DFT results

bare (110)-oriented GaAs surface, recoil ejection of Ga from the surface, kick 25° from the outward normal at a random open azimuth to the Ga atom with 3 Ga-As bonds to the surface, 0.66 Å below the highest atom, 1.35 nm² cell at 0 K, single trajectory after a 6.752 eV recoil by r2SCAN molecular dynamics => rise of the Ga (at 13.66 fs) 0.52 Å, rise of the Ga (at 27.91 fs) 1.02 Å, rise of the Ga (at 44.15 fs) 1.51 Å, rise of the Ga (at 61.7 fs) 2.01 Å, rise of the Ga (at 80.5 fs) 2.50 Å, rise of the Ga (at 104.86 fs) 3.07 Å